Cs₃Rb₂NpF₉ [P3̄m1, #164] by r2SCAN+U => nearest-neighbour Np–F distance 2.17 Å, nearest-neighbour Rb–F distance 2.67 Å, nearest-neighbour Cs–F distance 2.87 Å
W₅Mo₃ [P4/mmm, #123] by r2SCAN => nearest-neighbour W–Mo distance 2.74 Å